First-principles data

α-cristobalite SiO2(101) with 4.9 Si-H per nm², etch step (*O)3SiH + HF(g) + NH3(g) → (*O)3SiF + H2(g) + NH3(g) (HF replacing H, with NH3 as the proton's relay), 1.63 nm² surface cell by HSE06-D3(BJ)//r2SCAN+rVV10 with a ωB97M-V cluster correction (remark: not checked against measurements) -> E(slab with both reactants co-adsorbed) − E(slab) − ΣE(isolated molecules) -0.84 eV, E$_{rxn}$ (non-interacting products minus non-interacting reactants) -1.41 eV, ΔE (separated reactants → adsorbed products) -1.68 eV, energy required to desorb both gaseous products 0.27 eV